Computed values

formula, symmetry, system, method, remark, result
bixbyite yttrium oxide, -, "Ge at the Y position paired with an O-site vacancy (Ge_Y–V_O), charge -2, spin 1/2, on the Y site with 6 O at a mean 2.28 Å, about C1 symmetry, nucleus: Y with 5 O at 2.20 to 2.36 Å and 1 Ge at 2.94 Å, 2.94 Å from the atom with the most spin", hybrid DFT (HSE06), the isotropic part lacks core polarization, isotropic part of the ⁸⁹Y hyperfine tensor -46.4 MHz; anisotropic ⁸⁹Y hyperfine parameter b (A∥ = a + 2b) -3.48 MHz
baddeleyite-type hafnium oxide, -, "S at the O position paired with Sn at the Hf position (S_O–Sn_Hf), charge 0, on the O site with 3 Hf at 2.04 to 2.14 Å, atom: Hf with 6 O at 2.04 to 2.28 Å and 1 S at 2.52 Å, 2.5 Å from the defect", PBEsol ΔSCF on r2SCAN geometries, "such values missed their lab check, which had only other elements; the frozen core may make Hf's shifts 10 to 20% too large", Hf 4f XPS chemical shift relative to the defect-free host -0.19 eV
gas-phase reaction Mo(cyclo[CH2CHCHCHCHCHCH])(CO)2 + Si(OH)(CH3)(OSiH3)2 → MoH(cyclo[CH2CHCHCHCHCHCH])(OSi(CH3)(OSiH3)2)(CO)2, -, second reactant: a molecular model of a silanol beside a methyl; surface modeled: a low-k organosilicate, ωB97M-V//ωB97X-D3(BJ), -, quantum tunnelling correction factor at 100 °C from the Eckart model for the highest transition state 1; quantum tunnelling correction factor at 200 °C from the Eckart model for the highest transition state 1; quantum tunnelling correction factor at 300 °C from the Eckart model for the highest transition state 1; quantum tunnelling correction factor at 400 °C from the Eckart model for the highest transition state 1
H2O2 adsorbed on CH2CHCH2-precovered Rh(111) with 3.0 CH2CHCH2 per nm², -, surface cell area 1.01 nm², optB88-vdW//rev-vdW-DF2, the same calculation in rev-vdW-DF2 missed its lab check on clean surfaces; an adsorbed state may be short-lived, ΔE_ads relative to the clean surface (positive = weaker adsorption) 0.02 eV
"indium zinc oxide (amorphous, 1 In per 2 Zn)", -, "O atom (bonded to 2 In and 2 Zn; 2.84 Å from the defect) at an O vacancy with one H 2.4 Å away (charge -1; as H on metal; the missing O was bonded to 2 In and 2 Zn; the metals nearest to the vacant site are In at 1.8 Å, Zn at 2.2 Å, In at 2.4 Å, Zn at 2.4 Å and Zn at 3.5 Å)", DFT (r2SCAN), "not checked against measurements; a learned potential made the glass; it may ionize in a larger cell; metals trap two of the electrons, and in HSE06 such forms are almost never as stable as charge +1; without the cell's charged background, about 0.2 eV higher per unit of positive charge; with the core hole its sign may differ", initial-state O 1s core-level binding energy shift relative to the O average in the defect-free film -0.20 eV; initial-state oxygen 1s core-electron binding energy minus that of the same atom without the defect -0.01 eV
LiNbO3-type lithium tantalate, -, Cu interstitial defect (Cu_i), DFT (r2SCAN), this charge state isn't settled, nearest-neighbor Cu-O distance (charge state 0) 1.95 Å
hexagonal gallium nitride, -, "Nb at the Ga position (Nb_Ga), charge 0, spin 1, about C3v symmetry, nucleus: Ga with 4 N at 1.93 to 1.96 Å, 3.32 Å from the atom with the most spin, mean of 3 alike", r2SCAN on HSE06 geometries, -, e²qQ/h for ⁶⁹Ga -4.80 MHz; spin density integrated over the atom's Voronoi cell 0.013 electrons
"Ge(111) capped by a monolayer of H, one on each topmost Ge", -, "etch step (*Ge)GeI3 + I(g) → *Ge• + GeI4(g) (I• breaking the last Ge-Ge back bond), 1.25 nm² surface cell", r2SCAN+rVV10, this method missed its lab check on barriers; a barrierless path may exist; its electronic state is in doubt; other bonds change too; semilocal DFT tends to lower or remove radicals' barriers, reverse activation barrier relative to the adsorbed products 0.66 eV
tungsten disilicide (WSi2), I4/mmm, "V_W–S complex, sulfur with 5 Si in its first coordination shell", DFT (r2SCAN), -, "ħω_min of the three S normal modes (frozen host) 25 meV; S LVM energy (middle of 3 modes, fixed host) 25 meV; energy of the highest of the three local vibrational modes of S in a frozen host lattice 56 meV"
"hydrogenated amorphous silicon, with 10% H (modelled as H12Si108)", -, "reaction Si-H + HCl → Si-Cl + H2 of one molecule with one Si-H bond, at one 1.5 Å bond picked as typical, with the attacked Si bonded to H at 1.50, Si at 2.33, Si at 2.35 and Si at 2.48 Å, and the leaving H to 1 Si", PBE0-D3(BJ) on r2SCAN+rVV10 geometries, "barely checked against measurements; a learned potential made the glass; some cells of the glass have a lower form; probably about 0.2 eV too low, to judge by coupled cluster on molecules", barrier height ΔE‡ relative to the infinitely separated molecule and glass 0.93 eV
"indium gallium oxide (amorphous, 1 In per 2 Ga)", -, "Ga atom (neighbours O at 1.87, 1.88 and 1.95 Å; H at 2.19 Å; nearest metal Ga at 2.72 Å; 1.77 Å from the defect) with the most spin in its sphere at an O vacancy holding one H (charge 0; as H on metal; the missing O was bonded to 2 In and 2 Ga; nearest metals Ga at 1.8 Å, In at 2.0 Å, In at 2.3 Å, Ga at 2.5 Å and Ga at 3.7 Å)", LAK on r2SCAN geometries, not checked against measurements; a learned potential made the glass; it may ionize in a larger cell; the isotropic part lacks core polarization; this form is never the stable one in HSE06, isotropic hyperfine coupling a_iso of gallium-69 3986 MHz; ⁶⁹Ga principal hyperfine coupling (smallest in magnitude) 3907 MHz; ⁶⁹Ga hyperfine principal value (intermediate in magnitude) 3909 MHz; ⁶⁹Ga hyperfine principal value (largest in magnitude) 4142 MHz
MgZnSe2, P-4m2, "Ta on Mg's site, an ordered alloy", DD-RSH-CAM, -, emission FWHM at 300 K for electron capture in charge state +2 0.34 eV
gas-phase reaction Mo(CO)5(PF3) → Mo(CO)5 + PF3, -, -, PBE0-D3(BJ), this method missed its lab check, ΔS of reaction at T = 298 K and p = 1 bar 169 J/(mol K)
clean MgO(100) surface, -, "ordered monolayer of the sulfonic acid C18H38O3S (R-SO3H → RSO3* + H*, R = octadecyl, H* on a surface anion), coverage 3.25 molecules nm⁻², 2 per surface cell", optB88-vdW on rev-vdW-DF2 geometries, this kind of calculation missed its lab check; such changes were mostly too negative, "change in work function after coating, taken as the vacuum-level step with band bending neglected 1.01 eV"
low-density amorphous structure of InGaZnO4 at 5.53 grams per cubic centimetre, -, "O atom (bonded to 2 In and 2 Zn; to 2 In and 1 Zn without the defect; 3.70 Å from the defect) at interstitial H (charge +1; as a hydroxyl; nearest metals Ga at 2.3 Å, Zn at 2.3 Å, Zn at 2.7 Å, Ga at 2.8 Å and In at 3.0 Å)", LAK on r2SCAN geometries, such values missed their lab check; a learned potential made the glass, NQCC C_Q for ¹⁷O -1.77 MHz
"gallium zinc oxide (amorphous, 2 Ga per 1 Zn)", -, "Zn atom (bonded to 4 O at 1.95 to 2.09 Å), melt-quench model no. 5, without defects", DFT (r2SCAN), such values missed their lab check; a learned potential made the glass, zinc-67 quadrupolar coupling C_Q 21.8 MHz; asymmetry parameter of the nuclear quadrupole interaction 0.26
H2 adsorbed on Al-terminated γ-TiAl(110) precovered with 10.2 CH3 per nm², -, surface cell area 1.37 nm², rev-vdW-DF2, the surface itself rearranges; the layer rearranges into a lower form than its reference; the layer has a lower arrangement that the search missed; may include a further rebuilding of the surface, q_Bader(ads) -0.01 e; ΔΦ (after minus before adsorption) -0.02 eV; highest harmonic wavenumber of the adsorbate 4253 cm⁻¹
bond-breaking step RuOF4* → RuF4* + oxygen adatom on ruthenium (0001) with a preadsorbed C2H5 density of 4.9 nm⁻², -, surface cell area 1.02 nm², rev-vdW-DF2, this method missed its lab check on clean surfaces' barriers; the layer has a lower arrangement that the search missed; the saddle has no imaginary mode on a rigid slab; the search may have missed a lower arrangement of the layer, "E_TS − E_IS, with the adsorbed reactant as initial state 0.23 eV; transition-state energy relative to that on the clean surface, both referenced to the gas phase 0.07 eV"
"Mg-doped, O-deficient tetragonal HfO2 (P42/nmc) with Mg on 6.25% of cation sites and compensating vacancies on 3.12% of O sites", -, "epitaxially strained to the (111) plane of the polar phase at -2% biaxial strain, in its own lowest-energy orientation, single Hf30Mg2O62 SQS", DFT (r2SCAN), "the same calculation in r2SCAN+rVV10 missed its lab check; the tetragonal cell is distorted, and is tetragonal only on average", "average clamped static dielectric constant 35.4; static relative permittivity perpendicular to the film plane, strain held fixed, 4-fold axis inclined about 55° to the normal 38.7; lowest principal static dielectric constant at constant strain 16.5; intermediate principal static dielectric constant at constant strain 39.1; maximum principal value of the clamped static dielectric tensor (constant strain) 50.6"
"the aqueous cleavage of the Zn-O bond of Zn(OH)(H2O)2-OSn(OH)3 (a cluster model of an oxide of In, Ga, Zn or Sn, such as IGZO or ITO) by OH⁻", -, "3 further explicit waters, etchant at 1 mol/L, hydrolysis", ωB97M-V/C-PCM//B3LYP-D4, "this method missed its lab check; the change with temperature is unreliable; the metal has fewer neighbors than in many solids, so may react far more easily than its film; the metal may hold too few waters; ωB97M-V's barriers on metals are below measured ones; forms with a further bridge, which can be much lower, were left out", log10 of the Eyring rate constant per bond (s⁻¹) at 80 °C and 1 M etchant 5.7
"4H polytype SiC(11-20), adsorbed Cl coverage 11.2 nm⁻² on the initially clean surface", -, "removal of one surface atom as SiCl3(g), 1.07 nm² surface cell", HSE06//r2SCAN+rVV10, "not checked against measurements; a rebuilt layer, which a real surface needn't reach; an upper bound", "lowest removal energy found among the sites, with any ligands supplied by the surface 2.10 eV"
HZO (HfZrO4), Pc, "O-site vacancy paired with a Zr-site vacancy (V_O–V_Zr), at an O site coordinated by 2 Hf and 1 Zr (mean distance 2.11 Å), magnetic moment 1 μB in charge state +1 and 0 μB in charge state 0, metastable configuration in charge state 0", HISS + one-dimensional multiphonon theory with HSE06 coupling, "the host also self-traps holes; from an extrapolated curve; near or past the s-wave limit, so it only shows fast capture; such values missed their lab check badly, and real capture can be far faster", "direct NMP hole capture cross section, 300 K, charge state 0 1.3e-14 cm²"
bare Pt(111), -, "surface Pt atom (bonded to 9 Pt, and to Cl of the adsorbate; level with the adsorbate-free surface's top heavy atom; one of 6 alike) beside the adsorbed product of the step WCl4* → WCl3* + Cl* (earlier: WCl5 dissociates at its bond to Cl), coverage 0.94 per nm²", RPBE ΔSCF on r2SCAN+rVV10 geometries, "its lab check passed, but had no case like this; the program warned about the relaxation's electronic state; the product may have lower forms", Pt 4f7/2 core-level binding energy relative to E_F (calibrated against one experimental peak) 70.92 eV; Pt 4f7/2 relative binding energy (substrate line set to zero) -0.14 eV
"indium zinc oxide (amorphous, 1 In per 1 Zn)", -, "O atom (bonded to 2 In and 2 Zn; 3.53 Å from the defect) at an O vacancy with one H 3.6 Å away (charge -1; as H on metal; the missing O was bonded to 1 In and 3 Zn; the metals nearest to the vacant site are In at 2.0 Å, Zn at 2.1 Å, In at 2.4 Å, In at 2.6 Å and Zn at 3.1 Å)", HSE06 on r2SCAN geometries, "such values missed their lab check; a learned potential made the glass; it may ionize in a larger cell; metals trap two of the electrons, and in HSE06 such forms are almost never as stable as charge +1", NQCC C_Q for ¹⁷O 2.18 MHz
wurtzite aluminum nitride, P63mc, "B at the Al position paired with Zr at the Al position (B_Al–Zr_Al), charge 0, spin 1/2, about C1 symmetry, nucleus: N with 3 Al at 1.86 to 1.87 Å and 1 Zr at 2.11 Å, 2.11 Å from the atom with the most spin", r2SCAN on HSE06 geometries, in a test radical the isotropic part was over 25% off the all-electron value, a_iso(¹⁴N) 0.34 MHz; axial part b of the ¹⁴N hyperfine interaction (A∥ = a_iso + 2b) 1.60 MHz
"interface of SiO2 on Si0.5Ge0.5(001) (strained to match Si) with a nearby Si dangling bond whose three back bonds go to Ge, O and Si", -, "0.7 Å into the Si0.5Ge0.5 from interface 2, total charge 0, reaction: Si• + H2O → Si-OH + H", RPBE, "one path at one site in one model; the released atom ends up bonded, not free; the bonds that change differ from those named; only one step of a longer route, starting from an intermediate; not checked against measurements", barrier height for the reverse reaction 0.76 eV
a Ge dangling bond (backed by two Ge and one O) near the interface of Al2O3 on Ge(001), -, "0.9 Å into the Ge from interface 1, the upper (001) face of Ge against Al2O3, total charge 0, reaction: Ge• + HCl → Ge-Cl + H", DFT (r2SCAN), "one path at one site in one model; the released atom ends up bonded, not free; not checked against measurements", E_TS − E_IS 0.24 eV
amorphous Ga-Zn oxide (Ga:Zn = 5:1), -, "O atom (bonded to 3 Ga; 3.38 Å from the defect) at an O vacancy with one H 2.2 Å away (charge -1; as H on metal; the missing O was bonded to 2 Ga and 1 Zn; the metals nearest to the vacant site are Ga at 1.6 Å, Ga at 1.7 Å, Zn at 2.4 Å, Ga at 3.0 Å and Ga at 3.1 Å)", LAK on r2SCAN geometries, such values missed their lab check; a learned potential made the glass; metals trap two of the electrons, NQCC C_Q for ¹⁷O 4.60 MHz
gas-phase reaction Sn(CH3)4 + HI → Sn(CH3)3I + CH4, -, -, transition-state theory with Eckart tunneling on ωB97M-V//ωB97X-D3(BJ), this method missed its lab check on rates, log10 of the reaction efficiency k/k_coll at 100 °C in the high-pressure limit -14.6; log10 of the reaction efficiency k/k_coll at 200 °C in the high-pressure limit -12.3; log10 of the reaction efficiency k/k_coll at 300 °C in the high-pressure limit -10.8; log10 of the reaction efficiency k/k_coll at 400 °C in the high-pressure limit -9.7
zinc blende AlN with Mg on 12.5% of the cation sites and Zr on 12.5% of the cation sites, -, "stress-free, one quasi-random Al36Mg6Zr6N48 cell", HSE06 on r2SCAN+rVV10 geometries, this method missed its lab check, computed energy band gap (counting any defect levels) 3.22 eV
aqueous [VOF(OH)(H2O)3] + H⁺ + e⁻ ⇌ [VF(OH)2(H2O)3], -, -, r2SCAN-D4/SMD//B3LYP-D4 with 12 explicit outer waters, the method's mean absolute error on like measurements is 0.30 V; a structure keeps a stray imaginary mode, standard half-cell reduction potential versus SHE 0.14 V
aqueous-phase Si–C bond cleavage by H2O in a Si(CH3)(OH)2-CH3 cluster model of low-k organosilicate glass, -, "+3 explicit H2O, pure H2O, direct, no adduct, not the lowest path found", ωB97M-V/SMD//B3LYP-D4, this method missed its lab check, Gibbs energy of activation at 25 °C taken as the largest increase from the reactants or any preceding minimum 221.9 kJ/mol